First-principles data

When cadmium aluminum oxide (CdAl2O4) [P-42m] is calculated with SevenNet-l3i5 (machine-learned potential), the shear modulus (Hill average) is 39.77 GPa, the Young's modulus (Hill average) is 105.4 GPa, the elastic constant C11 is 128.1 GPa, the elastic constant C12 is 94.76 GPa, the elastic constant C13 is 72.65 GPa and the elastic constant C33 is 166.6 GPa.